First-principles data

DD-PBE0 on HSE06 geometries gives a carbon atom occupying an oxygen lattice site adjacent to a carbon atom occupying an oxygen lattice site in sapphire (Al$_{2}$O$_{3}$) (charge 0, spin 1, about C1 symmetry, nucleus: Al with 5 O at 1.86 to 2.06 Å, 3.28 Å from the atom with the most spin) a quadrupole coupling eQVzz/h of ²⁷Al of -5.10 MHz and a net spin on the atom (in its Voronoi cell) of 0.058 electrons.
HSE predicts that a gallium atom occupying an aluminum lattice site adjacent to a calcium atom occupying an aluminum lattice site in w-AlN (charge +1, spin 1, about C1 symmetry, nucleus: Al with 4 N at 1.85 to 1.91 Å, 3.93 Å from the atom with the most spin) has a quadrupole coupling eQVzz/h of ²⁷Al of 6.48 MHz, a field-gradient asymmetry η of 0.70, a net spin on the atom (in its Voronoi cell) of -0.005 electrons, a net s spin on the atom (in its PAW sphere) of -0.003 electrons, a net p spin on the atom (in its PAW sphere) of -0.006 electrons and a net d spin on the atom (in its PAW sphere) of 0.003 electrons.
PBEsol on HSE06 geometries gives a magnesium substitutional adjacent to an aluminum substitutional in C in #227 (charge 0, spin 1/2, about Cs symmetry, nucleus: Al with 6 C at 1.88 to 2.26 Å and 1 Mg at 2.16 Å, part of the defect, 1.93 Å from the atom with the most spin) a quadrupole coupling eQVzz/h of ²⁷Al of -7.52 MHz and a net spin on the atom (in its Voronoi cell) of 0.040 electrons.